Calculations on N vacancy close to the GaN(0001)/Al₂O₃ interface (GaN (0001̄) N-face against Al₂O₃, interface 2, 3.5 Å into GaN, site bonded to 4 Ga) with HISS (remark: one site in one model; not converged with the cell's size; the same calculation in HSE06 missed its lab check) yield a disproportionation energy U_eff for 2 D^q → D^(q+1) + D^(q−1), q = +2 of -0.14 eV.
Calculations on one N atom replacing one O atom in amorphous In-Ga-Zn oxide (In:Ga:Zn atomic ratio 2:1:1) (at the oxygen site bound to zinc at 1.92 and 2.02 Å and to indium at 2.09 and 2.15 Å prior to defect formation) with HISS (remark: a learned potential made the glass; not checked against measurements, and a related check on crystals missed; a single hole may be bound too weakly; one site in one model) yield a U_eff of -0.59 eV.
Calculations on the hydrogen interstitial (H_i) in the vicinity of the interface between HfO₂/SiO₂ and Si₀.₇₅Ge₀.₂₅(001) coherently strained to silicon (defect 0.5 Å deep in Si₀.₇₅Ge₀.₂₅ from interface 4, bottom (001) face adjoining SiO₂, attached to 1 Si when its charge is +1 and 1 Si when it is -1) with hybrid DFT (HSE06) (remark: one site in one model; this method missed its lab check) yield a disproportionation energy U_eff for 2 D^q → D^(q+1) + D^(q−1), q = 0 of -0.42 eV.
Calculations on V_O near the a-Al₂O₃/a-InGaZnO₄ interface (site in the amorphous InGaZnO₄ film, 3.9 Å off interface 2, bonds to 3 gallium and 1 zinc) with hybrid DFT (HSE06) (remark: one site in one model; not converged with the cell's size; an unsure charge correction; a lower structure may be missing; this method missed its lab check) yield a disproportionation energy U_eff for 2 D^q → D^(q+1) + D^(q−1), q = +1 of -1.15 eV.